According to r2SCAN, InNi2FeN (space group P4/mmm) has a wavelength at the reflectance minimum of 440 nm and a reflectance R(λ_dip) of 39 %.

According to r2SCAN, La4CO3 (space group Cmmm) has a wavelength at the reflectance minimum of 410 nm and a reflectance R(λ_dip) of 10 %.

According to r²SCAN+rVV10, In2Po3 (space group Imm2) has a wavelength at the reflectance minimum of 420 nm and a reflectance R(λ_dip) of 35 %.

According to r2SCAN, PtNi2La (space group R-3m) has a wavelength at the reflectance minimum of 500 nm and a reflectance R(λ_dip) of 47 %.